{"compound": "AgGa3As2Se2", "space_group": "P-4m2", "method": "r²SCAN+rVV10", "κL along the highest-κ direction at room temperature (r2SCAN, BTE) [W/m-K]": 3.01}
{"compound": "Mg2Sn3O8", "space_group": "P4332", "method": "DFT-r2SCAN", "shear modulus [GPa]": 53, "Young's modulus [GPa]": 136}
{"compound": "gahnite (zinc aluminate)", "system": "(1 0 0) slab", "method": "DFT-r2SCAN", "VBM depth below vacuum [eV]": 6.10}
{"compound": "BiIn2GaS6", "space_group": "P21/m", "method": "phonons at Γ and the response to a field (r²SCAN+rVV10)", "zero-frequency dielectric constant ε(0) given to AMSET": 18.7, "effective polar optical phonon energy ħω_po [meV]": 28}
{"compound": "bismuth antimonate", "space_group": "P-1", "method": "DFT-r2SCAN", "net spin moment [μ_B/atom]": 0.00}
{"compound": "Y5Sb4Te", "space_group": "Immm", "method": "r²SCAN+rVV10", "shear modulus [GPa]": 42, "Young's modulus [GPa]": 104}
{"compound": "Cs2SiS3 (1 1 -2)", "space_group": "C2/m", "method": "r²SCAN+rVV10", "remark": "perhaps lowered by a distortion", "γ_surf [J/m^2]": 0.29}
{"compound": "CaZn5", "space_group": "P6/mmm", "method": "anisotropic Eliashberg theory in r²SCAN", "anisotropic Migdal–Eliashberg critical temperature Tc calculated with r²SCAN [K]": 0.5}